HSE06 predicts that Hf4C2SbAs (space group P-6m2) has an electronic DOS in a window of about ±0.4 eV centered on the Fermi energy of 0.366 states/eV per atom. BEEF-vdW predicts that gold at the silver position in MgAgSn (space group I4/mmm) (1/10 substitution) has an electronic DOS in a window of about ±0.4 eV centered on the Fermi energy of 0.379 states/eV per atom. PBEsol gives a neutral Fe vacancy (next to 2 Fe, 6 Ni and 4 Pt) in Fe4Pt3Ni5 (space group Pm) (24-atom cell) an electronic DOS in a window of about ±0.4 eV centered on the Fermi energy of 1.038 states/eV per atom, an electron spin polarization in an energy window around EF of -42.92 %, a net μ_spin per cell of 28.59 μB and a maximum local spin moment of 2.920 μB. PBEsol predicts that a neutral missing tungsten atom in Nb6WZn (space group I4/mmm) (cell size N_atoms = 32) has an electronic DOS in a window of about ±0.4 eV centered on the Fermi energy of 1.015 states/eV per atom. HSE06 predicts that Zr3NiCu2Al3 (space group P31m) has an electronic DOS in a window of about ±0.4 eV centered on the Fermi energy of 0.414 states/eV per atom. r2SCAN gives carbon at the nitrogen position (site 1 of 2) in YHf2N3 (space group C2/m) (1/15 substitution) an electronic DOS in a window of about ±0.4 eV centered on the Fermi energy of 0.220 states/eV per atom. PBEsol predicts that Co3Ir3Cu2Al6 (space group Pm) has an electronic DOS in a window of about ±0.4 eV centered on the Fermi energy of 0.758 states/eV per atom, an electron spin polarization in an energy window around EF of -13.24 %, a maximum local spin moment of 1.466 μB and an energy relative to the composition-weighted average of Co3CuAl3 and Ir3CuAl3 in their R3m forms of -3.181 meV per atom. v2-sregTM predicts that Zr3SSe3Te2 (space group Cm) has an electronic DOS in a window of about ±0.4 eV centered on the Fermi energy of 0.161 states/eV per atom. HSE06 predicts that zinc at the copper position in Ca3Pt3Cu (space group Cmcm) (1/6 substitution) has an electronic DOS in a window of about ±0.4 eV centered on the Fermi energy of 0.295 states/eV per atom. r2SCAN+D3(BJ) predicts that arsenic at the sulfur position (next to 1 Hf and 2 Ta) in HfTa2Pt2S10 (space group P-1) (1/20 substitution) has an electronic DOS in a window of about ±0.4 eV centered on the Fermi energy of 0.280 states/eV per atom. SOGGA predicts that palladium at the copper position in Pt3AgCu2Al2 (space group Pmmm) (1/8 substitution) has an electronic DOS in a window of about ±0.4 eV centered on the Fermi energy of 0.232 states/eV per atom. PBEsol gives zirconium at the yttrium position in YPtSi (space group Pnma) (1/8 substitution) an electronic DOS in a window of about ±0.4 eV centered on the Fermi energy of 0.417 states/eV per atom. AM05 gives bismuth at the vanadium position (site 2 of 3) in Ba5V5O14 (space group P-3m1) (1/5 substitution) an electronic DOS in a window of about ±0.4 eV centered on the Fermi energy of 0.295 states/eV per atom, an electron spin polarization in an energy window around EF of 59.28 %, a net μ_spin per cell of 1.005 μB and a maximum local spin moment of 1.241 μB. HSE06 gives arsenic at the sulfur position (site 2 of 3) in Cu3SbS4 (space group Pmn21) (1/16 substitution) an electronic DOS in a window of about ±0.4 eV centered on the Fermi energy of 0.149 states/eV per atom. HSEsol predicts that Al substituting for Co in Nb2CoSi2 (space group C2/m) (1 in 6) has an electronic DOS in a window of about ±0.4 eV centered on the Fermi energy of 0.338 states/eV per atom. r2SCAN gives NiCu4 (space group I4/mmm) an electronic DOS in a window of about ±0.4 eV centered on the Fermi energy of 0.586 states/eV per atom. AM05 predicts that Au8Al (space group I4/mmm) has an electronic DOS in a window of about ±0.4 eV centered on the Fermi energy of 0.327 states/eV per atom. r2SCAN gives antimony at the tellurium position (site 1 of 2) in NbW3Se6Te2 (space group P3m1) (1/8 substitution) an electronic DOS in a window of about ±0.4 eV centered on the Fermi energy of 0.342 states/eV per atom. r2SCAN predicts that Sc2ZrNi4Si4 (space group Immm) has an electronic DOS in a window of about ±0.4 eV centered on the Fermi energy of 0.488 states/eV per atom. N12 predicts that a neutral native scandium interstitial in Sc4AuGa3 (space group Pmm2) (cell size N_atoms = 32) has an electronic DOS in a window of about ±0.4 eV centered on the Fermi energy of 0.877 states/eV per atom. r2SCAN+SOC predicts that Co3PtAl4 (space group P4/mmm) has an electronic DOS in a window of about ±0.4 eV centered on the Fermi energy of 0.456 states/eV per atom. HSEsol predicts that magnesium at the titanium position in Ti2TaCo3 (space group P4/mmm) (1/8 substitution) (remark: doubtful: the cells may be in different spin or electronic states, so their differences needn't come from the stated change) has an electronic DOS in a window of about ±0.4 eV centered on the Fermi energy of 0.367 states/eV per atom, an electron spin polarization in an energy window around EF of 47.73 %, a net μ_spin per cell of 13.54 μB and a maximum local spin moment of 1.667 μB. r2SCAN gives arsenic at the silicon position in V2WSi2 (space group P4/mbm) (1/12 substitution) an electronic DOS in a window of about ±0.4 eV centered on the Fermi energy of 0.721 states/eV per atom. rev-vdW-DF2 gives a neutral missing niobium atom (site 1 of 4) in Ta2Nb4C3 (space group Cm) (cell size N_atoms = 27) an electronic DOS in a window of about ±0.4 eV centered on the Fermi energy of 0.513 states/eV per atom.